Re at the Σ17 (530)[001] symmetric tilt boundary in bcc Mo, Mo substitutional site, 2.6 Å off the boundary plane, 1 solute/0.87 nm² | r2SCAN (remark: this method missed its lab check) | solute segregation energy, referenced to a substitutional site in bulk Mo (negative values favour segregation) -0.11 eV